First-principles data

| Crystal | Symmetry | Method | Remark | E_mix (ref. SnN2 and SnP2, both Pa-3) [meV/atom] |
|---|---|---|---|---|
| Sn2PN3 | P2_1, #4 | WC | doubtful: it includes the strain energy of another functional's geometry | 133.9 |